Calculated properties

r²SCAN predicts that Ni1 Sn8 Sr2 (space group #123) has a Ni 3d PDOS per atom integrated over occupied states of 8.9, a normalized first moment of the occupied Ni 3d projected density of states about EF of -2.05 eV, a Sn 5s PDOS per atom integrated over occupied states of 1.6, a normalized first moment of the occupied Sn 5s projected density of states about EF of -7.05 eV, a Sn 5p PDOS per atom integrated over occupied states of 2.7 and a normalized first moment of the occupied Sn 5p projected density of states about EF of -2.94 eV.